Calculated properties

## heavily doped InAs (F-43m) with 3.12% substitution of As by Sn ([Sn] = 5.6×10²⁰ cm⁻³), periodic array of neutral dopants, at the undoped r2SCAN+rVV10 lattice, site symmetry -43m
DFT-r2SCAN results
remark: not checked against measurements
mean NN distance dNN of Sn: 2.728 angstrom
Sn displacement from the substitutional site: 0.00 angstrom
average first-shell distance around the replaced atom in the undoped lattice: 2.634 angstrom